{"compound": "monoclinic Fr2 Pu1 Se3", "space_group": "C2/m", "method": "r²SCAN+rVV10", "calculated fundamental gap including spin–orbit effects [eV]": 0.32}